compound & system & method & remark & result \\
\hline
non-crystalline O$_{66.67}$Si$_{33.33}$ & point defect Au$_{i}$ & HSE06 & this method failed its lab check; a learned potential made the glass; HSE06 spreads holes too much in silica & standard deviation over sites of the transition level above valence band (+1/0) 0.31 eV; standard deviation over sites of the transition level above valence band (0/-1) 0.48 eV; standard deviation over sites of the transition level above valence band (+1/-1) 0.14 eV \\
non-crystalline ZnO–SiO$_{2}$–In$_{2}$O$_{3}$–Ga$_{2}$O$_{3}$ (62.2 mol% ZnO, 26.7 mol% SiO$_{2}$, 6.7 mol% In$_{2}$O$_{3}$, 4.4 mol% Ga$_{2}$O$_{3}$) & - & r2SCAN+rVV10 & a learned potential made the glass & Cahill-Pohl minimum thermal conductivity at 300 K 0.96 W/(m K); Cahill-Pohl minimum thermal conductivity at high temperature 1.1 W/(m K); longitudinal speed of sound 5.16 km/s; transverse speed of sound 2.65 km/s \\
non-crystalline Zr$_{0.56}$Hf$_{0.37}$La$_{0.07}$O$_{1.09}$N$_{0.59}$ & - & r2SCAN+rVV10 & a learned potential made the glass & Cahill-Pohl minimum thermal conductivity at 300 K 0.94 W/(m K); Cahill-Pohl minimum thermal conductivity at high temperature 1.1 W/(m K); longitudinal speed of sound 5.25 km/s; transverse speed of sound 2.73 km/s \\
non-crystalline Ge$_{34}$As$_{10}$Te$_{26}$Se$_{30}$ (at.%) & - & r2SCAN+rVV10 & a learned potential made the glass; its conductivities tend to be high & Cahill-Pohl minimum thermal conductivity at 300 K 0.29 W/(m K); Cahill-Pohl minimum thermal conductivity at high temperature 0.29 W/(m K); longitudinal speed of sound 2.44 km/s; transverse speed of sound 1.33 km/s \\